{"compound": "CsCrTe2", "space_group": "R-3m", "system": "Te_Cr^{0} defect, cell size N_atoms = 28", "method": "PBEsol", "net spin magnetization integrated over the cell [μB]": 19, "largest local spin magnetic moment μ_spin [μB]": 3.154}
{"compound": "PtNiAl2", "space_group": "Fm-3m", "system": "(110) surface, 8.4 Å film", "method": "r2SCAN", "work function [eV]": 4.86}
{"compound": "AlB2", "system": "slab cut parallel to the (11-20) plane, t ≈ 8 Å, outermost Al atoms replaced with Cd", "method": "r2SCAN", "mean density of states in a window of roughly ±0.2 eV centred on E_F [states/eV per atom]": 0.208}
{"compound": "K2NaInAs2", "space_group": "C2/c", "system": "P_As defect, 1 of 8 replaced", "method": "MACE-MPA-0 (machine-learned potential)", "ΔE_sub [eV]": 0.23}
{"compound": "CdZn2Se2Te(11-20) slab", "space_group": "P3m1", "system": "thickness t = 8.4 Å", "method": "r2SCAN", "electron affinity χ [eV]": 3.75}
{"compound": "Sc6AsP2Sb3", "space_group": "C2/m", "method": "r²SCAN+SOC", "average volume per atom [A^3/atom]": 22.2}
{"compound": "PdPt3Ge2", "space_group": "Pmc21", "method": "PBEsol", "elastic Debye temperature θ_D [K]": 201.9}
{"compound": "YSc2In3N6", "space_group": "Pmmm", "system": "S_N defect (next to 4 In and 2 Sc), 1 of 24 replaced", "method": "HSE06", "ΔE_sub [eV]": 0.69}
{"compound": "Mg3In", "space_group": "P63/mmc", "system": "Ge substituting for In, 1 in 12", "method": "r²SCAN+rVV10", "mean density of states in a window of roughly ±0.4 eV centred on E_F [states/eV per atom]": 0.402}
{"compound": "VPt2Se4Te2", "space_group": "C2/m", "system": "neutral Te vacancy, 27-atom cell", "method": "rVV10", "mean density of states in a window of roughly ±0.4 eV centred on E_F [states/eV per atom]": 0.555, "spin polarisation of the electronic states near the Fermi level [%]": 39.20, "net spin magnetization integrated over the cell [μB]": 4.033, "largest local spin magnetic moment μ_spin [μB]": 1.589}
{"compound": "ordered WSSe0.5Te0.5", "space_group": "P3m1", "method": "r2SCAN", "computed energy separation between the highest filled and lowest empty states [eV]": 0.102}
{"compound": "ZnPS3", "system": "Cd substituting for Zn in a sheet, 1 in 6", "method": "LDA", "electron affinity χ [eV]": 3.93}
{"compound": "Ru3Pt3Ag4Cu4", "space_group": "P-1", "method": "SevenNet-l3i5 (machine-learned potential)", "compression modulus [GPa]": 151}
{"compound": "Ag2UF8", "space_group": "I4/mmm", "method": "r2SCAN", "formation energy per atom [eV/atom]": -2.65}
{"compound": "BaIr2As2", "space_group": "I4/mmm", "method": "HISS+SOC", "mean density of states in a window of roughly ±0.2 eV centred on E_F [states/eV per atom]": 0.418}
{"compound": "SrCa2Zn2", "space_group": "Cmmm", "system": "(100) surface, 6.6 Å film", "method": "PBEsol", "work function [eV]": 2.79}
{"compound": "Ti2V10CrMo3", "space_group": "Pmmm", "method": "PET-OMat-S (machine-learned potential)", "transverse acoustic velocity v_T in polycrystalline form [km s⁻¹]": 1.646, "elastic Debye temperature θ_D [K]": 231.2}
{"compound": "Nb4Si4Bi3Sb", "space_group": "I4mm", "method": "PBEsol", "formation energy per atom [eV/atom]": -0.34}
{"compound": "BaMg6AgAu3", "space_group": "Amm2", "method": "PET-OMAD-S (machine-learned potential)", "Hill-averaged shear modulus G_H [GPa]": 22.41, "Hill-averaged Young's modulus [GPa]": 59.25, "maximum zone-centre vibrational frequency of the computational cell [cm-1]": 263.0, "alloy formation enthalpy from the P-6m2 parent compounds BaMg6Ag4 and BaMg6Au4 [meV per atom]": -6.286, "Poisson's ratio ν_H in the Hill approximation": 0.322, "longitudinal sound speed in the polycrystalline material [km s⁻¹]": 3.518}
{"compound": "Cr6N2AsP", "space_group": "I-42m", "method": "r2SCAN", "remark": "doubtful", "average volume per atom [A^3/atom]": 11.0}
{"compound": "La9In3C2", "space_group": "P-3m1", "system": "v_In^{0} defect (site 2 of 2), 28-atom supercell, elemental reference states", "method": "PBEsol", "formation energy [eV]": 2.64}
{"compound": "Hf6MoAl", "space_group": "I4/mmm", "system": "(100) surface, 4.5 Å film", "method": "r2SCAN", "surface formation energy [J/m2]": 1.79}
{"compound": "ordered In0.2Ga0.8Sb(100) slab", "space_group": "Imm2", "system": "thickness t = 8.8 Å", "method": "PBEsol", "electron affinity χ [eV]": 4.01}
{"compound": "AuAlS2(010) slab", "space_group": "P2/c", "system": "thickness t = 7.1 Å", "method": "PET-MAD-S 1.6 (machine-learned potential)", "surface formation energy [J/m2]": 0.17}
{"compound": "Pt4Ni4Ga", "space_group": "I4/mmm", "method": "PBEsol", "mean density of states in a window of roughly ±0.2 eV centred on E_F [states/eV per atom]": 1.193, "spin polarisation of the electronic states near the Fermi level [%]": -22.22, "Hill-averaged shear modulus G_H [GPa]": 91.78, "Hill-averaged Young's modulus [GPa]": 244.5, "elastic constant C11 [GPa]": 380.5, "elastic constant C12 [GPa]": 150.1}
{"compound": "Cd3S2Te(010) slab", "space_group": "Fdd2", "system": "thickness t = 19.2 Å", "method": "HISS+SOC", "ionization energy [eV]": 6.36}
{"compound": "Pd2In3", "space_group": "P-3m1", "system": "Ag_In defect (11-fold site), 1 of 27 replaced", "method": "r2SCAN", "mean density of states in a window of roughly ±0.4 eV centred on E_F [states/eV per atom]": 0.257}
{"compound": "MgCu5Ga2", "space_group": "P4/mmm", "system": "v_Cu^{0} defect (14-fold site), 32-atom supercell, elemental reference states", "method": "r²SCAN+D3(BJ)", "remark": "doubtful: it includes the strain energy of another functional's geometry", "formation energy [eV]": 0.54}
{"compound": "YPtAg", "space_group": "P21/m", "method": "HSE06", "mean density of states in a window of roughly ±0.4 eV centred on E_F [states/eV per atom]": 0.392}
{"compound": "TiNiSi", "space_group": "P-62m", "system": "Ge_Si defect (next to 3 Ni and 6 Ti), 1 of 9 replaced", "method": "PBEsol", "mean density of states in a window of roughly ±0.4 eV centred on E_F [states/eV per atom]": 0.667}
{"compound": "YBiO2F2", "space_group": "P-4m2", "system": "neutral F vacancy, 24-atom cell", "method": "mBJ", "computed energy separation between the highest filled and lowest empty states [eV]": 1.418}
{"compound": "InGa2P3", "space_group": "Pmn21", "method": "r2SCAN", "lattice parameter along the a axis [Å]": 3.954, "unit cell dimension b [Å]": 11.94, "length of lattice vector c [Å]": 5.586}